* Ni1 S2(1 0 0) surface (Pnnm, orthorhombic), 9.0 Å film: LDA density of electronic states g(E) within roughly 0.2 eV on either side of the Fermi level 0.739 states/eV per atom
* Ca3 Se4 Sn1, (110) film, about 12 Å thick ({100} on the underlying cubic axes), with Cd for the outermost Ca: optPBE-vdW (remark: doubtful) work function φ 5.12 eV
* antifluorite Mg2Ge (Fm-3m, cubic), substitutional Lu impurity at the Mg site, 1 in 32: r2SCAN+D3(BJ)-ATM+SOC substitution energy -0.12 eV
* Hf1 Ni1 Ru1 Si2 (I-4m2, tetragonal): PBEsol lowest zone-center optical phonon frequency (negative if imaginary) 116.0 cm^-1
* As2 Cs2 Ga2 O1(1 1 0) surface (C2/m, monoclinic), 3.8 Å film: LDA CBM depth below vacuum 2.06 eV
* ilmenite-type MgGeO3 (R-3), Mo substituting for Mg, 1 in 8: PBEsol+U (remark: doubtful: the moment doesn't fit the electron count, so bands are partly filled on this k-mesh) total spin magnetic moment of the cell 2.518 μB, maximum site-projected spin moment 2.485 μB
* Ga5 Pd1 (I4/mcm, tetragonal), substitutional Ni impurity at the Pd site, 1 in 4: r2SCAN+rVV10 (remark: doubtful) density of electronic states g(E) within roughly 0.4 eV on either side of the Fermi level 0.222 states/eV per atom
* Bi1 Sb3 Se4 Te2 (Cm, monoclinic): PET-OMat-S+D3(BJ) (machine-learned potential) cell volume per atom 28.7 A^3/atom